Simulation summary

AlH3F adsorbed on the ZrAl3(110) surface, D0₂₃ structure, Al-terminated by rev-vdW-DF2 -> shortest bond between an Al atom of the adsorbate and an Al atom of the surface 2.62 Å, shortest Al–Zr bond length between adsorbate and surface 2.98 Å, shortest F–Al bond length between adsorbate and surface 1.90 Å, shortest H–Al bond length between adsorbate and surface 1.75 Å, shortest H–Zr bond length between adsorbate and surface 1.99 Å, Al-F bond length of the adsorbed species 1.83 Å